Computed values

- NiLiCaP2 (space group No. 119): DFT-PBE calculated E_g 0.00 eV
- LuIr2Si2 (space group I4/mmm), on the lattice of LaIr2Si2: DFT-PBEsol average nearest-neighbour interatomic distance 2.576 angstrom, average of the 16 shortest interatomic distances from the Lu site 3.223 angstrom